SOGGA gives the ZrScSi(100) surface (P4/nmm) (8.0 Å slab) an average DOS within approximately ±0.2 eV of the Fermi level of 1.027 states/eV per atom.
PBEsol gives a (001)-oriented film of Pd₂Ti (approx. thickness 9 Å, Au instead of the outermost Pd) an average DOS within approximately ±0.2 eV of the Fermi level of 0.966 states/eV per atom.
SG4 predicts that the (100) surface of HfPtZn (Cmcm) (8.6 Å film) (remark: doubtful) has an average DOS within approximately ±0.2 eV of the Fermi level of 0.630 states/eV per atom.
r2SCAN+SOC predicts that the Al₃TiZr₂(101̄0) surface (P6₃/mmc) (14.0 Å slab) has an average DOS within approximately ±0.2 eV of the Fermi level of 0.969 states/eV per atom.
r²SCAN predicts that the (100) surface of Fe2AlB2 (P4/mbm) (8.3 Å film) has an average DOS within approximately ±0.2 eV of the Fermi level of 0.380 states/eV per atom, a spin polarisation near the Fermi level of -9.24 % and a maximum local spin moment of 2.057 μB.
HSE12s gives the Ti₆C₂N(100) surface (P4₂/mnm) (9.9 Å slab) an average DOS within approximately ±0.2 eV of the Fermi level of 0.450 states/eV per atom.
r2SCAN+SOC gives Ru₃Nb₅ (P4/mmm) an average DOS within approximately ±0.2 eV of the Fermi level of 1.069 states/eV per atom.
r²SCAN gives the CrHfSi(010) surface (Pnma) (3.4 Å slab) an average DOS within approximately ±0.2 eV of the Fermi level of 0.476 states/eV per atom.
r²SCAN gives the AlNiPtCo(112̄0) surface (R3m) (6.7 Å slab) an average DOS within approximately ±0.2 eV of the Fermi level of 0.735 states/eV per atom, a spin polarisation near the Fermi level of -38.60 % and a maximum local spin moment of 1.878 μB.
vdW-DF3-opt2 predicts that the Y₂MgS₃(100) surface (I4/mmm) (7.6 Å slab) (remark: doubtful) has an average DOS within approximately ±0.2 eV of the Fermi level of 0.478 states/eV per atom.
r²SCAN predicts that the CrB-type MnB(001) surface (17.6 Å slab) has an average DOS within approximately ±0.2 eV of the Fermi level of 0.344 states/eV per atom, a spin polarisation near the Fermi level of 3.46 % and a maximum local spin moment of 3.112 μB.
PBEsol gives the Ni₃PtFe₃Mn(110) surface (P4mm) (7.3 Å slab) an average DOS within approximately ±0.2 eV of the Fermi level of 0.997 states/eV per atom, a spin polarisation near the Fermi level of -50.04 % and a maximum local spin moment of 3.893 μB.
r2SCAN+SOC predicts that the (101) surface of Ag2Cu3 (P4/mmm) (8.3 Å film) (remark: doubtful) has an average DOS within approximately ±0.2 eV of the Fermi level of 0.318 states/eV per atom.
HSE06 predicts that a (111)-oriented film of Al₂Ir₆B (about 9 Å thick, orientation given in the ordered crystal's axes, with cadmium in place of the outermost aluminum) has an average DOS within approximately ±0.2 eV of the Fermi level of 0.602 states/eV per atom.
r²SCAN gives the CuAu₂Pd₂(110) surface (C2/m) (14.1 Å slab) an average DOS within approximately ±0.2 eV of the Fermi level of 0.422 states/eV per atom.
OFR2 gives BaRh2In5 (Immm) an average DOS within approximately ±0.2 eV of the Fermi level of 0.515 states/eV per atom.
BEEF-vdW predicts that FeMnBaP₂ (I4̄m2) (remark: doubtful) has an average DOS within approximately ±0.2 eV of the Fermi level of 0.625 states/eV per atom, a spin polarisation near the Fermi level of 48.80 % and a maximum local spin moment of 2.935 μB.
HSE12s gives AlInSrGe₂ (P3m1) an average DOS within approximately ±0.2 eV of the Fermi level of 0.062 states/eV per atom.
PBEsol predicts that Hf2NiP (P21/m) has an average DOS within approximately ±0.2 eV of the Fermi level of 0.611 states/eV per atom.
HSE06 predicts that Sn₂Al₂Ba₃ (Immm) has an average DOS within approximately ±0.2 eV of the Fermi level of 0.291 states/eV per atom.
r2SCAN+SOC predicts that the AlW(001) surface (P4/nmm) (11.6 Å slab) has an average DOS within approximately ±0.2 eV of the Fermi level of 0.151 states/eV per atom.
r²SCAN predicts that a (001)-oriented film of Ti₂HfSb (about 8 Å thick, orientation given in the ordered crystal's axes, with niobium in place of the outermost titanium) has an average DOS within approximately ±0.2 eV of the Fermi level of 0.915 states/eV per atom.
PBEsol gives orthorhombic NiGe (Pnma) an average DOS within approximately ±0.2 eV of the Fermi level of 0.272 states/eV per atom.
r²SCAN gives the SnVS₄(110) surface (Imma) (7.4 Å slab) an average DOS within approximately ±0.2 eV of the Fermi level of 0.212 states/eV per atom and a maximum local spin moment of 1.590 μB.